Relaxed structures from a DFT study of C on O's site next to Si on Al's site in Al2O3 (R-3c)

They can include metastable forms, forms that only their symmetry keeps from distorting, and reference structures, such as a clean host or a free molecule. Many lattices were held, and may come from another functional. Learned potentials proposed many of the starting structures, and made any amorphous part.

A supercell with the defect (31 Al, 1 C, 47 O and 1 Si atoms, net moment 1 μB), relaxed in r2SCAN:
80
Lattice="4.7596 8.2438 0 9.5191 0 0 4.7596 -2.7479 -8.6642" pbc="T T T"
Al 9.547 -0.009 -8.435
Al 14.288 0.011 -8.418
Al 11.889 4.114 -8.426
Al 16.661 4.111 -8.431
O 5.711 -1.405 -7.595
O 10.449 -1.385 -7.582
O 7.899 -0.153 -7.633
O 12.641 -0.12 -7.571
O 10.262 1.486 -7.594
O 15.019 1.49 -7.579
O 8.073 2.743 -7.588
O 12.823 2.752 -7.579
O 10.245 4.011 -7.587
O 15.007 4.012 -7.587
O 17.385 5.6 -7.584
O 12.601 5.636 -7.529
Al 7.194 1.349 -6.721
Al 11.905 1.374 -6.735
Al 9.5 5.488 -6.736
Al 14.3 5.479 -6.734
Si 7.134 -1.409 -6.283
Al 11.893 -1.372 -6.254
Al 9.542 2.76 -6.264
Al 14.298 2.728 -6.247
O 8.738 -1.494 -5.471
C 6.423 0.011 -5.456
O 11.035 5.483 -5.481
O 3.999 -1.531 -5.402
O 11.156 0.108 -5.418
O 8.661 1.417 -5.418
O 13.335 1.378 -5.406
O 11.181 2.641 -5.42
O 6.419 2.695 -5.413
O 8.811 4.242 -5.411
O 13.561 4.229 -5.412
O 15.719 5.511 -5.406
Al 4.732 -0.024 -4.554
Al 9.493 0.02 -4.581
Al 7.146 4.137 -4.567
Al 11.913 4.108 -4.575
Al 7.087 1.396 -4.122
Al 11.892 1.372 -4.095
Al 9.504 5.499 -4.078
Al 14.277 5.478 -4.081
O 8.052 0.01 -3.262
O 10.441 4.127 -3.266
O 12.621 5.389 -3.261
O 14.987 6.984 -3.267
O 3.286 -0.008 -3.249
O 5.467 1.274 -3.206
O 10.248 1.263 -3.241
O 7.861 2.866 -3.247
O 12.618 2.864 -3.245
O 5.677 4.125 -3.235
O 7.856 5.383 -3.24
O 10.215 6.947 -3.195
Al 4.752 2.748 -2.402
Al 9.512 2.75 -2.414
Al 7.125 6.871 -2.407
Al 11.891 6.878 -2.415
Al 4.764 -0.002 -1.922
Al 9.512 0.004 -1.934
Al 7.136 4.118 -1.922
Al 11.896 4.128 -1.929
O 1.651 -0.113 -1.085
O 6.418 -0.117 -1.081
O 4.034 1.473 -1.086
O 8.798 1.487 -1.076
O 6.224 2.746 -1.07
O 10.972 2.755 -1.09
O 4.032 4.004 -1.09
O 8.792 4.013 -1.082
O 6.406 5.611 -1.087
O 11.173 5.603 -1.079
O 8.585 6.885 -1.054
O 13.358 6.867 -1.093
Al 2.387 1.388 -0.281
Al 7.15 1.365 -0.24
Al 4.756 5.49 -0.244
Al 9.519 5.5 -0.234

A supercell with the defect (31 Al, 1 C, 47 O and 1 Si atoms, net moment 1 μB), relaxed in HSE06:
80
Lattice="4.7596 8.2438 0 9.5191 0 0 4.7596 -2.7479 -8.6642" pbc="T T T"
Al 9.546 -0.011 -8.433
Al 14.289 0.011 -8.416
Al 11.888 4.113 -8.425
Al 16.661 4.111 -8.43
O 5.715 -1.404 -7.591
O 10.449 -1.386 -7.581
O 7.898 -0.159 -7.628
O 12.641 -0.12 -7.571
O 10.261 1.486 -7.594
O 15.018 1.491 -7.58
O 8.073 2.742 -7.588
O 12.823 2.752 -7.58
O 10.245 4.011 -7.586
O 15.007 4.012 -7.587
O 17.386 5.6 -7.584
O 12.6 5.636 -7.527
Al 7.195 1.349 -6.721
Al 11.905 1.374 -6.736
Al 9.501 5.488 -6.736
Al 14.3 5.479 -6.734
Si 7.136 -1.411 -6.292
Al 11.892 -1.372 -6.253
Al 9.542 2.76 -6.262
Al 14.299 2.727 -6.246
O 8.733 -1.495 -5.473
C 6.425 0.011 -5.458
O 11.037 5.487 -5.483
O 3.999 -1.532 -5.402
O 11.155 0.108 -5.418
O 8.661 1.417 -5.418
O 13.334 1.378 -5.407
O 11.182 2.641 -5.42
O 6.419 2.695 -5.412
O 8.812 4.243 -5.411
O 13.562 4.229 -5.412
O 15.718 5.511 -5.406
Al 4.732 -0.025 -4.556
Al 9.491 0.019 -4.583
Al 7.146 4.137 -4.568
Al 11.913 4.11 -4.577
Al 7.086 1.396 -4.12
Al 11.891 1.373 -4.094
Al 9.503 5.5 -4.076
Al 14.277 5.478 -4.08
O 3.286 -0.008 -3.25
O 8.053 0.01 -3.262
O 10.442 4.129 -3.266
O 12.622 5.389 -3.26
O 14.986 6.984 -3.268
O 5.467 1.274 -3.206
O 10.248 1.263 -3.241
O 7.861 2.866 -3.247
O 12.618 2.864 -3.245
O 5.677 4.125 -3.234
O 7.856 5.383 -3.241
O 10.215 6.947 -3.195
Al 4.751 2.748 -2.403
Al 9.512 2.751 -2.415
Al 7.125 6.871 -2.409
Al 11.892 6.878 -2.417
Al 4.764 -0.002 -1.921
Al 9.511 0.004 -1.933
Al 7.136 4.117 -1.92
Al 11.897 4.129 -1.928
O 1.651 -0.114 -1.086
O 6.419 -0.117 -1.081
O 4.033 1.473 -1.086
O 8.799 1.487 -1.074
O 6.224 2.746 -1.069
O 10.972 2.756 -1.089
O 4.031 4.003 -1.089
O 8.792 4.013 -1.083
O 6.406 5.612 -1.087
O 11.173 5.604 -1.079
O 8.584 6.885 -1.055
O 13.358 6.867 -1.092
Al 2.387 1.388 -0.285
Al 7.15 1.365 -0.241
Al 4.755 5.489 -0.245
Al 9.519 5.5 -0.235

A supercell with the defect (31 Al, 1 C, 47 O and 1 Si atoms, net moment 1 μB), relaxed in PBEsol:
80
Lattice="4.7596 8.2438 0 9.5191 0 0 4.7596 -2.7479 -8.6642" pbc="T T T"
Al 9.546 -0.01 -8.432
Al 14.289 0.01 -8.415
Al 11.889 4.114 -8.423
Al 16.661 4.111 -8.429
O 5.713 -1.406 -7.595
O 10.449 -1.386 -7.582
O 7.896 -0.159 -7.626
O 12.64 -0.121 -7.571
O 10.26 1.487 -7.594
O 15.02 1.49 -7.578
O 8.074 2.743 -7.588
O 12.825 2.751 -7.579
O 10.244 4.011 -7.587
O 15.006 4.009 -7.588
O 17.384 5.602 -7.584
O 12.601 5.634 -7.531
Al 7.193 1.351 -6.72
Al 11.905 1.374 -6.737
Al 9.5 5.489 -6.737
Al 14.3 5.478 -6.737
Si 7.135 -1.402 -6.289
Al 11.893 -1.372 -6.253
Al 9.542 2.76 -6.262
Al 14.298 2.727 -6.245
O 8.74 -1.496 -5.47
C 6.423 0.015 -5.453
O 11.032 5.483 -5.481
O 4 -1.532 -5.402
O 11.156 0.109 -5.418
O 8.659 1.419 -5.414
O 13.334 1.378 -5.405
O 11.182 2.639 -5.42
O 6.421 2.695 -5.416
O 8.812 4.243 -5.411
O 13.562 4.23 -5.414
O 15.718 5.511 -5.406
Al 4.733 -0.023 -4.556
Al 9.492 0.018 -4.584
Al 7.147 4.139 -4.569
Al 11.913 4.109 -4.577
Al 7.087 1.396 -4.12
Al 11.891 1.372 -4.092
Al 9.507 5.499 -4.079
Al 14.276 5.479 -4.081
O 8.052 0.01 -3.263
O 10.443 4.127 -3.266
O 12.62 5.388 -3.261
O 14.986 6.985 -3.267
O 3.287 -0.007 -3.248
O 5.467 1.273 -3.206
O 10.248 1.261 -3.24
O 7.859 2.867 -3.247
O 12.618 2.865 -3.245
O 5.678 4.126 -3.235
O 7.858 5.382 -3.24
O 10.214 6.948 -3.194
Al 4.752 2.749 -2.404
Al 9.511 2.75 -2.416
Al 7.126 6.87 -2.41
Al 11.891 6.878 -2.418
Al 4.764 -0.002 -1.92
Al 9.513 0.003 -1.931
Al 7.137 4.117 -1.92
Al 11.896 4.128 -1.928
O 1.651 -0.116 -1.085
O 6.419 -0.119 -1.081
O 4.035 1.475 -1.085
O 8.8 1.488 -1.075
O 6.223 2.747 -1.07
O 10.971 2.755 -1.089
O 4.031 4.002 -1.088
O 8.794 4.011 -1.082
O 6.407 5.612 -1.087
O 11.174 5.604 -1.079
O 8.583 6.885 -1.055
O 13.357 6.867 -1.093
Al 2.387 1.385 -0.286
Al 7.15 1.366 -0.242
Al 4.756 5.49 -0.247
Al 9.519 5.5 -0.238

A supercell with the defect (31 Al, 1 C, 47 O and 1 Si atoms, net moment 1 μB), relaxed in RPBE:
80
Lattice="4.7596 8.2438 0 9.5191 0 0 4.7596 -2.7479 -8.6642" pbc="T T T"
Al 9.546 -0.01 -8.432
Al 14.289 0.011 -8.415
Al 11.889 4.114 -8.423
Al 16.661 4.11 -8.428
O 5.708 -1.404 -7.594
O 10.445 -1.386 -7.582
O 7.898 -0.154 -7.626
O 12.642 -0.117 -7.571
O 10.262 1.484 -7.594
O 15.022 1.486 -7.578
O 8.069 2.742 -7.587
O 12.82 2.751 -7.58
O 10.246 4.015 -7.587
O 15.008 4.013 -7.588
O 17.386 5.598 -7.584
O 12.603 5.631 -7.532
Al 7.192 1.349 -6.718
Al 11.905 1.373 -6.737
Al 9.5 5.489 -6.737
Al 14.299 5.478 -6.737
Si 7.133 -1.4 -6.287
Al 11.892 -1.372 -6.253
Al 9.541 2.76 -6.263
Al 14.298 2.726 -6.246
O 8.737 -1.491 -5.469
C 6.422 0.015 -5.453
O 11.035 5.485 -5.478
O 3.999 -1.527 -5.402
O 11.154 0.105 -5.418
O 8.663 1.418 -5.415
O 13.339 1.377 -5.406
O 11.181 2.643 -5.42
O 6.418 2.697 -5.416
O 8.81 4.239 -5.411
O 13.56 4.226 -5.413
O 15.722 5.511 -5.406
Al 4.736 -0.023 -4.558
Al 9.492 0.018 -4.583
Al 7.147 4.138 -4.568
Al 11.913 4.109 -4.576
Al 7.087 1.394 -4.122
Al 11.892 1.372 -4.093
Al 9.507 5.5 -4.079
Al 14.277 5.479 -4.08
O 8.049 0.01 -3.262
O 10.439 4.127 -3.266
O 12.623 5.391 -3.261
O 14.988 6.982 -3.268
O 3.284 -0.008 -3.249
O 5.469 1.276 -3.208
O 10.25 1.264 -3.24
O 7.862 2.862 -3.247
O 12.62 2.861 -3.245
O 5.674 4.125 -3.235
O 7.86 5.385 -3.24
O 10.218 6.945 -3.196
Al 4.752 2.748 -2.404
Al 9.511 2.75 -2.417
Al 7.126 6.87 -2.41
Al 11.892 6.878 -2.418
Al 4.764 -0.003 -1.921
Al 9.513 0.003 -1.931
Al 7.137 4.117 -1.92
Al 11.896 4.128 -1.928
O 1.648 -0.112 -1.085
O 6.417 -0.115 -1.081
O 4.033 1.471 -1.085
O 8.798 1.484 -1.075
O 6.227 2.746 -1.07
O 10.975 2.755 -1.088
O 4.029 4.005 -1.088
O 8.791 4.015 -1.082
O 6.405 5.608 -1.087
O 11.172 5.601 -1.079
O 8.587 6.885 -1.055
O 13.361 6.867 -1.093
Al 2.387 1.386 -0.285
Al 7.15 1.365 -0.242
Al 4.755 5.489 -0.246
Al 9.519 5.5 -0.238
